[DFT (r2SCAN)] cubic barium zirconium oxide, initial space group R3m: total-energy difference E − E_Pm-3m = -0.02 meV/atom
[DFT-PBEsol] lead hafnium oxide (PbHfO3) (P4mm, No. 99): total-energy difference E − E_Pm-3m = -23.77 meV/atom
[DFT-PBEsol] PbZrO3 (P4mm): total-energy difference E − E_Pm-3m = -40.78 meV/atom